r2SCAN+U run on CsCr3O8 [Pnma] finished: frequency of the lowest Γ-point optical mode = -18 cm⁻¹